crystal  case  theory  remark  result
(101)-oriented α-cristobalite SiO₂ with 4.9 single surface silanol groups per square nanometer  etch step (*O)SiF2(CH3) + H2O(g) → *OH + SiF2(CH3)(OH)(g) (H2O breaking the last Si-O back bond), computational cell spanning 1.63 nm² in the surface plane  r²SCAN+rVV10  not checked against measurements  energy change on adsorption of the intact reactant (negative if bound) -0.71 eV; ΔE (separated reactants → separated products) 0.33 eV; relative energy of the adsorbed product state (separated reactants = 0) -0.38 eV; energy required to desorb the volatile reaction product 0.71 eV
otherwise chlorine-covered, 2×1-reconstructed (001) surface of silicon  reaction C2H2(g) → C2H2* (addition to dangling bonds; one C atom bonds to each site) at the two atoms of one dimer (bare Si and bare Si), calculated in a cell of 2.36 square nanometers  rev-vdW-DF2//r²SCAN+rVV10  not checked against measurements  energy change on reactant adsorption (adsorbed minus separated) -0.78 eV; reaction energy ΔE (separated reactants → product) -3.05 eV